Calculated properties

pristine Rh(111), surface Rh atom (bonded to 9 Rh, and to C of the adsorbate; 0.1 Å above the adsorbate-free surface's top heavy atom; one of 4 alike) beside the adsorbed product of the step CoCp(CO)2 → Co(C5H5)(CO)* + CO*, surface coverage 1.01 nm⁻² by r2SCAN on r2SCAN+rVV10 geometries (remark: the product may have lower forms) → Bader charge of Rh (ground state) 0.04 e, Bader charge of Rh (with the core hole, counting its charge) -0.08 e, range of the initial-state Rh 3d5/2 shifts over the like atoms (highest less lowest) 0.10 eV